compound; symmetry; functional; result
Li2ScInO4; P2/m; r²SCAN with spin–orbit coupling; "VB spin splitting 0.00 meV; α (VB spin splitting) 0.00 eV Å; magnitude of the conduction-band spin splitting 0.00 meV; spin-splitting parameter α of the conduction band 0.00 eV Å"
CrMn2Rh; P4/mmm; DFT-r2SCAN; "average Bader volume per Cr atom 12.9 Å^3; average Bader volume per Mn atom 12.2 Å^3; average Bader volume per Rh atom 19.1 Å^3"
Cr3RuN; Pm-3m; DFT-r2SCAN; "shear modulus 110 GPa; tensile modulus 270 GPa; Poisson coefficient 0.22; volumetric mass density 7.63 g cm⁻³; K 164 GPa; universal anisotropy factor AU 0.08"
Tl2PtI4; P4/mmm; r²SCAN+rVV10 shifted to the HSE06 gap; "n(E ⊥ c) at 589 nm 2.58; n (E ∥ c, λ = 589 nm) 2.31"